SCAN gives CrNbO4 (chromium orthoniobate) (space group Cmcm) (on the lattice of CrVO4) a hole effective mass (harmonic mean over directions) of 2.483 mₑ and a largest local spin magnetic moment μ_spin of 2.797 Bohr magnetons. PET-OMAD-S (machine-learned potential) predicts that a sheet of ScSb3Se2Te4 has a formation energy per atom of -0.5 eV/atom.